A neutral Bi vacancy in BiMnO3 (Pnma) (Bi-rich) was studied in r2SCAN+U, where its variation of the total magnetic moment equals -3 μB.

Within r2SCAN+rVV10 with HSE06 band edges, Dy on the Cu site in sulvanite-type copper tantalum telluride (in the growth environment that most promotes this defect) is found to have a defect formation energy with E_F halfway between the VBM and CBM of 2.75 eV.

Within r2SCAN with HSE06 band edges, Pm on Cu's site in BaCuSeF (P4/nmm) (in the growth that favours it most) is found to have a defect formation energy with E_F halfway between the VBM and CBM of 4.88 eV.

Within r2SCAN+rVV10 with HSE06 band edges, Te vacancy in defect chalcopyrite CdAl2Te4 (I-4) (in the growth that favours it most) is found to have a defect formation energy of the +2 charge state for E_F at the valence band edge of 0.46 eV, a defect formation energy of the 0 charge state for E_F at the valence band edge of 1.94 eV, a defect formation energy of the -1 charge state for E_F at the valence band edge of 3.44 eV and a defect formation energy of the -2 charge state for E_F at the valence band edge of 5.33 eV.

F on O's site in HfTiO4 (P2/c) (site 4g at 0.24 0.08 0.59) was studied in r2SCAN with HSE06 band edges (remark: further charges may be stable), where its zero-phonon line energy E_ZPL for capture of a hole by the defect with charge 0 equals 3.86 eV, its reorganisation energy λ for hole capture by a centre of charge 0 equals 0.83 eV, its mean phonon energy ħω for hole capture at q = 0 equals 74 meV, its S (Huang–Rhys, lower bound) for h⁺ capture at q = 0 equals 11.3, its classical barrier height E_b for nonradiative h⁺ capture at q = 0 equals 2.76 eV and its emission peak energy for radiative hole capture in charge state 0 equals 3.03 eV.

Within HSE, interstitial Cu in aragonite (calcium carbonate) is found to have a (+2/+1) defect level above the top of the valence band of 1.54 eV, a (+2/+1) defect level below the bottom of the conduction band of 4.68 eV, a (+1/−1) defect level above the top of the valence band of 5.44 eV and a (+1/−1) defect level below the bottom of the conduction band of 0.77 eV.

Within r2SCAN+rVV10 with HSE06 band edges, a Ca-on-Ac antisite in Ac1 Ag1 Ca1 Te3 (P2_1/m, monoclinic) (in the growth environment that most promotes this defect) is found to have a defect formation energy of the 0 charge state for E_F at the valence band edge of 1.06 eV and a defect formation energy of the -1 charge state for E_F at the valence band edge of 1.10 eV.

Within r²SCAN, a neutral missing Fe atom in Fe7 Ir1 (P4/mmm, tetragonal) (1b site (0, 0, 0.5), under Fe-rich conditions) is found to have a ΔE_f of 1.77 eV.

A single manganese impurity atom in Ba1 Ir1 P1 (P2_13, cubic) was studied in r²SCAN (remark: it replaces Ir; with a chemical potential of -0.79 eV for the replaced atom), where its enthalpy of dissolution of the solute from its elemental form equals 0.63 eV.

the (100) tungsten dinitride surface (Fd-3m, cubic) (top layer half a plane of N, then W) was studied in r²SCAN, where its mean in-plane tensile surface stress equals 0.7 N/m.

Within r2SCAN with HSE06 band edges, P on the Si site in clinopyroxene zinc metasilicate (in the growth environment that most promotes this defect) is found to have a defect formation energy with E_F halfway between the VBM and CBM of -0.53 eV.

Within r2SCAN with HSE06 band edges, interstitial Ru in hafnium(IV) oxide (Pca2_1, orthorhombic) (in the growth environment that most promotes this defect) (remark: further charges may be stable) is found to have a defect formation energy of the +4 charge state for E_F at the valence band edge of -3.65 eV, a defect formation energy of the +3 charge state for E_F at the valence band edge of -2.69 eV, a defect formation energy of the +1 charge state for E_F at the valence band edge of 2.64 eV, a defect formation energy of the 0 charge state for E_F at the valence band edge of 6.18 eV, a defect formation energy of the -1 charge state for E_F at the valence band edge of 10.95 eV and a defect formation energy of the -2 charge state for E_F at the valence band edge of 15.55 eV.

Within r2SCAN+rVV10, the (101) ordered AlSb0.5P0.5 surface (I-42d, tetragonal) (top layer half a plane of Sb, then Al, from the bulk band edges) is found to have an E_vac − E_CBM of 3.80 eV.

In on the Cd site in CdCON2H4Cl2 (P-1, triclinic) was studied in r2SCAN+rVV10 with HSE06 band edges (remark: further charges may be stable), where its photoluminescence linewidth at room temperature for recombination of a valence-band hole with the defect in charge state -1 equals 0.67 eV.

Within HSE, Cl on S's site next to Mo on W's site in 2H-WS2 (P63/mmc) (remark: at or just beyond a band edge in HSE06) is found to have a (0/−1) defect level above the top of the valence band of 1.56 eV and a (0/−1) defect level below the bottom of the conduction band of -0.05 eV.

Within r2SCAN+rVV10, the (001) ordered La3PTe1.5S0.5 surface (C2/m, monoclinic) (top layer half a plane of S, then La) is found to have a S surface-atom displacement along the outward normal, referenced to the slab center of -0.25 Å.

Within HSE, a pair made of a C-on-Si antisite and B on the Si site in 4H-carborundum is found to have a binding energy E_b (energy released on pairing) for p-type limit, E_F = E_v of 0.84 eV, a binding energy E_b (energy released on pairing) for E_F = E_v + E_g/2 of -0.05 eV, a binding energy E_b (energy released on pairing) for n-type limit, E_F = E_c of -0.05 eV and a binding energy E_b (energy released on pairing) for neutral defects of 0.49 eV.

Within r2SCAN with HSE06 band edges, a H self-interstitial in RbOH·H2O (Cmc2_1, orthorhombic) is found to have a (+1/−1) defect level above the top of the valence band of 4.09 eV and a (+1/−1) defect level below the bottom of the conduction band of 2.05 eV.

Within r2SCAN+rVV10 with HSE06 band edges, Li on the Sr site in S2 Sr3 Te1 (Immm, orthorhombic) (2a position (0, 0, 0), optimal growth conditions for forming this defect) (remark: further charges may be stable) is found to have a defect formation energy with E_F halfway between the VBM and CBM of 0.28 eV.

Within r²SCAN, the (110) C1 N1 Ti2 surface (P4/mmm, tetragonal) (top layer C1 N1 Ti2, then C1 N1 Ti2) is found to have a Ti surface-atom displacement along the outward normal, referenced to the slab center of -0.10 Å, a N surface-atom displacement along the outward normal, referenced to the slab center of -0.03 Å and a C surface-atom displacement along the outward normal, referenced to the slab center of 0.06 Å.

Within r2SCAN+rVV10 with HSE06 band edges, F on the Se site in ordered Mg0.5Zn0.5Se (Cm, monoclinic) (2a position (0.68, 0, 0.55), optimal growth conditions for forming this defect) is found to have a defect formation energy of the +1 charge state for E_F at the valence band edge of -0.31 eV, a defect formation energy of the 0 charge state for E_F at the valence band edge of 2.48 eV and a defect formation energy of the -1 charge state for E_F at the valence band edge of 4.36 eV.

Within r²SCAN, the (100) Au1 Pt2 Sc3 surface (P4/mmm, tetragonal) (top layer half a plane of Pt2Au, then 3 Sc) is found to have a work function Φ of 4.34 eV.

A pair made of interstitial F and N on the O site in quartz (silicon(IV) oxide) (P3_221, trigonal) was studied in HSE (remark: N_O–F_i can rearrange into a lower defect), where its (+1/0) defect level above the top of the valence band equals 1.68 eV, its (+1/0) defect level below the bottom of the conduction band equals 6.10 eV, its (0/−1) defect level above the top of the valence band equals 4.52 eV, its (0/−1) defect level below the bottom of the conduction band equals 3.26 eV, its (−1/−2) defect level above the top of the valence band equals 5.07 eV and its (−1/−2) defect level below the bottom of the conduction band equals 2.72 eV.

N on Ge's site next to Sn on Ge's site in diamond-cubic Ge (Fd-3m) was studied in HSE, where its binding energy E_b (energy released on pairing) for (N_{Ge}–Sn_{Ge})^+1 formed from N_{Ge}^+1 + Sn_{Ge}^0 equals 0.51 eV, its binding energy E_b (energy released on pairing) for (N_{Ge}–Sn_{Ge})^0 formed from N_{Ge}^0 + Sn_{Ge}^0 equals 0.47 eV and its binding energy E_b (energy released on pairing) for (N_{Ge}–Sn_{Ge})^-1 formed from N_{Ge}^-1 + Sn_{Ge}^0 equals 0.39 eV.

Within r2SCAN with HSE06 band edges, a missing Ba atom in tetragonal barium dioxide (in equilibrium with the competing phases the host would decompose into) (remark: further charges may be stable) is found to have a defect formation energy of the -2 charge state for E_F at the valence band edge of 4.80 eV.

the (100) Ni1 P3 W2 surface (C2/m, monoclinic) (top layer half a plane of Ni, then P) was studied in r²SCAN, where its surface energy equals 1.56 J/m².

A neutral O vacancy in Ge3SiO8 (P3221) (site 6c at 0.15 0.45 0.43, O-rich) was studied in r²SCAN, where its ΔE_f equals 3.33 eV.

The (100) surface of NiPt3 (P4/mmm) (ending in half a plane of NiPt over 2 Pt) was studied in r²SCAN, where its atom-projected moment m of the Ni atoms closest to the surface equals 1.16 μB and its atom-projected moment m of the Pt atoms closest to the surface equals 0.11 μB.

the (11-3) Be1 Se2 Zn1 surface (Cm, monoclinic) (top layer ZnBeSe, then Se, from the bulk band edges) was studied in HSE, where its E_vac − E_VBM equals 6.17 eV.

Cr on Sc's site in ScGeSbO6 (P42nm) was studied in r2SCAN with HSE06 band edges (remark: further charges may be stable; Its formation energy is below zero at every Fermi level, so either the crystal takes up this defect in bulk, or a competing phase that would limit it isn't listed), where its ZPL of the conduction-band-to-defect transition (initial charge state +1) equals 2.43 eV, its structural relaxation energy after a defect of charge +1 captures an electron equals 0.74 eV, its mean phonon energy of the q → q − 1 electron-capture transition with q = +1 equals 81 meV, its Huang–Rhys factor (lower bound) for electron capture in the +1 charge state equals 9.1, its classical nonradiative multiphonon (NMP) barrier for electron capture in charge state +1 equals 0.97 eV and its vertical emission energy for radiative electron capture by the +1 state equals 1.69 eV.

Within r2SCAN with HSE06 band edges, interstitial H in BaZn(CO3)F2 (P63/m) (in the growth that favours it most) is found to have a defect formation energy of the +1 charge state for E_F at the valence band edge of -2.05 eV and a defect formation energy of the -1 charge state for E_F at the valence band edge of 7.37 eV.

Within r²SCAN, the (100) Ca3 Ga4 Ge2 surface (C2/m, monoclinic) (top layer Ge, then Ga) is found to have a work function Φ of 4.51 eV.